Calculated properties

PBEsol run on Zr2Se (space group #194), Te atom occupying a Se lattice site (TeSe), 1-in-8 replacement finished: substitution energy = 1.31 eV
MGGAC run on ordered Cs0.4Na0.2Li0.4Br (space group #12) finished: theoretical band gap = 6.09 eV
PBEsol run on BaRh2GeP (100) surface (space group #107), 6.0 Å thick layer finished: work function = 3.54 eV
r2SCAN run on LaRhGe (001) surface (space group #12), 15.6 Å thick layer finished: D(E) averaged from about 0.2 eV below to about 0.2 eV above EF = 0.486 states/eV per atom
r²SCAN+SOC run on TiMoAl6 (space group #123), neutral N interstitial (N_i), periodic cell with 32 atoms finished: D(E) averaged from about 0.4 eV below to about 0.4 eV above EF = 0.286 states/eV per atom
r2SCAN run on ordered CdSe0.8Te0.2 (100) surface (space group #82), 14.6 Å thick layer finished: electron affinity χ = 4.68 eV
HSE06 run on KNa2Cu3P2 (space group #166), Pd atom occupying a Cu lattice site (PdCu), 1-in-12 replacement (remark: doubtful: it includes the strain energy of another functional's geometry) finished: substitution energy = 0.11 eV
WC run on α-MoB2 (space group #191), C atom occupying a B lattice site (CB), 1-in-16 replacement finished: D(E) averaged from about 0.4 eV below to about 0.4 eV above EF = 0.464 states/eV per atom
revM06 run on Ba2IrZnO6 (space group #225), Cl atom occupying an O lattice site (ClO), 1-in-18 replacement (remark: not the ground state; doubtful: the moment doesn't fit the electron count, so bands are partly filled on this k-mesh) finished: theoretical maximum gap around the Fermi energy = 0.255 eV, theoretical ε(lowest unoccupied) − ε(highest occupied) = 0.000 eV, total magnetic moment per cell = 7.5 μB, largest atomic spin magnetic moment = 1.752 μB
MACE-MPA-0 (machine-learned potential) run on ordered In0.6Al0.3Ga0.1P0.4As0.6 (space group #6) finished: average volume per atom = 25.8 Å³ per atom
PET-OMat-S (machine-learned potential) run on Ag2RhAu (space group #65) finished: B0 = 123 GPa
vdW-DF-cx run on IrPtGe (space group #216), Cu atom occupying a Pt lattice site (CuPt), 1-in-8 replacement finished: D(E) averaged from about 0.4 eV below to about 0.4 eV above EF = 0.331 states/eV per atom
r2SCAN run on CaZn2GaSi (100) surface (space group #119), 6.0 Å thick layer finished: E_surf = 0.93 J/m2
MACE-MPA-0 (machine-learned potential) run on Ti4Ag2Al9Fe (space group Cm), far pair finished: energy change ΔE on forming the pair from isolated defects = 0.239 eV
PBEsol+DMFT run on Mn2FeAl3 (space group #123), Tl atom occupying an Al lattice site (TlAl) (13-fold site), 1-in-12 replacement finished: maximum long-time d-shell magnetic moment in the paramagnetic phase = 2.843 μB, largest instantaneous d-shell moment m_inst = 3.164 μB
PBEsol+DMFT run on Hf5ZrC3N3 (space group #156), Mo atom occupying a Hf lattice site (MoHf) (site 3 of 5), 1-in-15 replacement finished: maximum long-time d-shell magnetic moment in the paramagnetic phase = 0.133 μB, largest instantaneous d-shell moment m_inst = 1.748 μB
r2SCAN run on Co3Pt3Ni (space group #160) finished: formation enthalpy = -0.02 eV atom⁻¹
vdW-DF-C09 run on Mg3Zr (space group #123), neutral H interstitial (H_i), Zr-rich limit, 32-atom supercell (remark: doubtful: it includes the strain energy of another functional's geometry) finished: defect formation energy = -0.87 eV
HSE06 run on Zr4GaSnC2 (space group P-6m2), (11-20) surface, 6.6 Å film finished: D(E) averaged from about 0.2 eV below to about 0.2 eV above EF = 0.526 states/eV per atom
PBEsol run on ordered Zr0.75Ti0.25Se0.25Te1.75 (space group #156) (remark: doubtful: the k-mesh, or the interpolation on it, may be too coarse) finished: D(E) averaged from about 0.4 eV below to about 0.4 eV above EF = 0.450 states/eV per atom
r²SCAN+SOC run on Ti3W3Al2 (space group R32), (10-10) surface, 6.1 Å film (remark: doubtful: it includes the strain energy of another functional's geometry) finished: E_surf = 2.43 J/m2
HSE06 run on Na2YTlBr6 (space group #146), neutral Y on the Na site (YNa) (site 2 of 2), periodic cell with 40 atoms finished: theoretical maximum gap around the Fermi energy = 4.280 eV
HSE06 run on NaAg3HfS4 (space group P-43m), neutral Ag vacancy, 36-atom cell finished: theoretical maximum gap around the Fermi energy = 2.494 eV, theoretical ε(lowest unoccupied) − ε(highest occupied) = 0.000 eV
r²SCAN+D3(BJ) run on LiScTi2O6 (space group #146), neutral Sc on the Li site (ScLi), 40-atom cell, μi = μi(pure element) (remark: doubtful: it includes the strain energy of another functional's geometry) finished: defect formation energy = -1.78 eV